First-principles data

Calculations on scandium nickel arsenide (ScNiAs) (space group F4̄3m) with DFT (r2SCAN) yield a lowest optical phonon at the zone centre (negative if imaginary) of 208.5 cm⁻¹, a mean lattice thermal conductivity at 300 K of 15.26 W/(m K) and a mean lattice thermal conductivity at 300 K with a single isotope of each element of 15.75 W/(m K).
Calculations on ordered Ba₀.₅Ca₀.₅F (space group R3̄m) with SevenNet-l3i5+D3(BJ) (machine-learned potential) yield a lowest optical phonon at the zone centre (negative if imaginary) of 89.35 cm⁻¹.
With LDA+SOC, we obtain for LiSTeY (space group P3m1) a lowest optical phonon at the zone centre (negative if imaginary) of 100.4 cm⁻¹.
Calculations on K₂LiNaSeTe (space group I2₁2₁2₁) with DFT (PBEsol) yield a lowest optical phonon at the zone centre (negative if imaginary) of 53.77 cm⁻¹.
Calculations on D019 Ir₃Mo (biaxially strained by -0.75% in the (0001) plane) with hybrid DFT (HSE06) yield a lowest optical phonon at the zone centre (negative if imaginary) of 107.8 cm⁻¹.
Calculations on Pb₄SSe₂Te (space group R3m) (under an applied pressure of 2 GPa) with SevenNet-0 (machine-learned potential) yield a lowest optical phonon at the zone centre (negative if imaginary) of 34.25 cm⁻¹.
With MACE-MPA-0 (machine-learned potential), we obtain for intermetallic CuGaAl (space group I4mm) a lowest optical phonon at the zone centre (negative if imaginary) of 77.93 cm⁻¹.
With PET-MAD-S 1.6 (machine-learned potential), we obtain for GeI₆ScTl (space group P312) a lowest optical phonon at the zone centre (negative if imaginary) of 19.95 cm⁻¹.
With PET-OMAD-S (machine-learned potential), we obtain for intermetallic TiIrRhPt (space group Pmmm) (ε_[100] = +1.5%, uniaxial) a lowest optical phonon at the zone centre (negative if imaginary) of 129.0 cm⁻¹.
With DFT (PBEsol), we obtain for intermetallic NbAgCo₃Ni (space group R3m) a lowest optical phonon at the zone centre (negative if imaginary) of 130.2 cm⁻¹.
With DFT (PBEsol), we obtain for ordered Sn₀.₁₂₅Ge₀.₁₂₅Si₀.₇₅ (space group Pmm2) a lowest optical phonon at the zone centre (negative if imaginary) of 68.52 cm⁻¹.
Calculations on Sr2LaNbO6 (space group R-3) with DFT (PBEsol) yield a lowest optical phonon at the zone centre (negative if imaginary) of 70.27 cm⁻¹, a mean electronic relative permittivity of 4.698, a long-wavelength refractive index (mean over directions) of 2.167 and a birefringence (extraordinary less ordinary index) of -0.015.
Calculations on BIn₃N₄ (space group P4̄3m) with SevenNet-0 (machine-learned potential) yield a lowest optical phonon at the zone centre (negative if imaginary) of 107.0 cm⁻¹.
Calculations on Ge₂LaO₈Ta (space group I4̄m2) with DFT (r2SCAN) yield a lowest optical phonon at the zone centre (negative if imaginary) of 66.39 cm⁻¹, a mean lattice thermal conductivity at 300 K of 3.703 W/(m K), a lattice thermal conductivity across the c axis at 300 K of 3.539 W/(m K) and a mean lattice thermal conductivity at 300 K with a single isotope of each element of 3.710 W/(m K).
With vdW-DF, we obtain for lanthanum silver oxide (LaAgO) (space group P4/nmm) a lowest optical phonon at the zone centre (negative if imaginary) of 44.04 cm⁻¹.
Calculations on AlIn₃P₃Sb (space group Pmm2) with hybrid DFT (HSE06) yield a lowest optical phonon at the zone centre (negative if imaginary) of 64.07 cm⁻¹.